Computed values

Calculations on Sc3Au2Cu [P-3m1] with LDA yield a density of states within about 0.4 eV of the Fermi level of 0.867 states/eV per atom.
With SevenNet-l3i5 (machine-learned potential), we obtain for a neutral K vacancy in KSO4 [P-1] (24-atom cell, from the pure elements) a defect formation energy of 4.90 eV.
Calculations on a neutral Rh monovacancy (site 2 of 3) in InRh₄Ca₂Sb₃ [P4̄m2] (30-atom cell, from the pure elements) with BEEF-vdW (remark: doubtful: it includes the strain energy of another functional's geometry) yield a defect formation energy of 0.91 eV.
Calculations on zircon-type CrEuO₄(1 1 0) (5.2 Å film) with PBEsol yield a work function of 4.67 eV.
With r²SCAN, we obtain for the (11-20) surface of CdAlAsSe [R3m] (8.2 Å film) a surface energy of 0.53 J/m2.
With LDA, we obtain for W₄Ti₃(0001) [R3̄m] (6.3 Å film) (remark: doubtful: it includes the strain energy of another functional's geometry) a surface energy of 3.52 J/m2.
Calculations on CrMo₄W₄(0 1 0) [Fmmm] (14.0 Å film) with HSE06 (remark: doubtful: it includes the strain energy of another functional's geometry) yield a surface energy of 3.60 J/m2.
With r²SCAN, we obtain for GaZrSe [P4/nmm] a lattice constant a of 3.684 Å and a lattice constant c of 8.575 Å.